Calculated properties

formula; space group; case; theory; result
V₄Rh₅; -; (100)-oriented film, about 8 Å thick ({110} on the underlying cubic axes), with Ru for the outermost Rh; PBEsol; "average nearest-neighbour interatomic distance 2.433 angstrom; thickness between the outermost atoms 6.586 angstrom; first-neighbor distance from a substitutional site to the film's host atoms 2.274 angstrom"
(10-10) Mg₃La₃Pd₂In surface; P-62m, #189; 19.6 Å film; r²SCAN; "average nearest-neighbour interatomic distance 2.924 angstrom; slab thickness d between the centres of the outermost atoms 18.68 angstrom; minimum nearest-neighbour distance 2.672 angstrom"
(010) Sc₅As₄Se surface; Immm, #71; 8.1 Å film; r²SCAN; "average nearest-neighbour interatomic distance 2.671 angstrom; slab thickness d between the centres of the outermost atoms 5.710 angstrom; minimum nearest-neighbour distance 2.598 angstrom"
Hf₂ZrTiSe₈; P2/m, #10; two-dimensional (2D) nanosheet, 1 layer; HSE06+D3; "average nearest-neighbour interatomic distance 2.619 angstrom; thickness between the outermost atoms 3.182 angstrom; lattice parameter a 3.707 angstrom; b lattice parameter 12.82 angstrom"
(001) Y₆Rh₅Ga surface; Immm, #71; 21.7 Å film; r²SCAN; "average nearest-neighbour interatomic distance 2.903 angstrom; slab thickness d between the centres of the outermost atoms 19.73 angstrom; minimum nearest-neighbour distance 2.748 angstrom"
(110) TiPdNiAl surface; F-43m, #216; 12.8 Å film; r²SCAN; "average nearest-neighbour interatomic distance 2.544 angstrom; slab thickness d between the centres of the outermost atoms 10.75 angstrom; minimum nearest-neighbour distance 2.418 angstrom"
InGeS3; C2/m; sheet, 2 layers; r2SCAN+D3(BJ); "average nearest-neighbour interatomic distance 2.311 angstrom; thickness between the outermost atoms 18.76 angstrom; average layer-to-layer distance 10.17 angstrom"
(100) AgCuHgSiS₄ surface; I-4, #82; 11.0 Å film; r²SCAN; "average nearest-neighbour interatomic distance 2.248 angstrom; slab thickness d between the centres of the outermost atoms 10.81 angstrom; minimum nearest-neighbour distance 2.079 angstrom"
YPd₂Sn; -; (110)-oriented film, about 7 Å thick, with Rh for the outermost Pd; PBEsol; "average nearest-neighbour interatomic distance 2.758 angstrom; thickness between the outermost atoms 4.969 angstrom; first-neighbor distance from a substitutional site to the film's host atoms 2.639 angstrom"
(11-20) hcp Sn surface; -; 8.4 Å film; r²SCAN; "average nearest-neighbour interatomic distance 3.158 angstrom; slab thickness d between the centres of the outermost atoms 6.196 angstrom; minimum nearest-neighbour distance 3.098 angstrom"
AlPSiS; P3m1, #156; two-dimensional (2D) nanosheet, 1 layer; HSE06+D3; "average nearest-neighbour interatomic distance 2.282 angstrom; thickness between the outermost atoms 4.474 angstrom; lattice parameter a 3.537 angstrom"
(110) Sc₅ZrRh₄ surface; P4/mmm, #123; 9.0 Å film; r²SCAN; "average nearest-neighbour interatomic distance 2.719 angstrom; slab thickness d between the centres of the outermost atoms 6.919 angstrom; minimum nearest-neighbour distance 2.587 angstrom"
(110) TiTa₂Te₄ surface; C2/m, #12; 3.5 Å film; PBEsol; "average nearest-neighbour interatomic distance 2.707 angstrom; slab thickness d between the centres of the outermost atoms 2.934 angstrom; minimum nearest-neighbour distance 2.681 angstrom"
(100) Ag₂Zn₈Ga surface; C2/m, #12; 20.1 Å film; r²SCAN; "average nearest-neighbour interatomic distance 2.652 angstrom; slab thickness d between the centres of the outermost atoms 19.16 angstrom; minimum nearest-neighbour distance 2.586 angstrom"
(11-20) SrAg₂SeTe surface; P3m1, #156; 9.0 Å film; HSE06; "average nearest-neighbour interatomic distance 2.778 angstrom; slab thickness d between the centres of the outermost atoms 7.522 angstrom; minimum nearest-neighbour distance 2.641 angstrom"
YHf4Ru5; P4/mmm; (101) surface, 12.7 Å film; r²SCAN; "average nearest-neighbour interatomic distance 2.680 angstrom; slab thickness d between the centres of the outermost atoms 11.74 angstrom; minimum nearest-neighbour distance 2.537 angstrom"